DFT results

Task: estimate the r²SCAN+SOC result for a (100)-oriented CaZn₂GaSi surface in No. 119 (6.0 Å thick film).
Answer: surface energy 0.94 J/m2

Task: estimate the HSE06 result for PbN₃Br in No. 62.
Answer: formation energy 0.08 eV/atom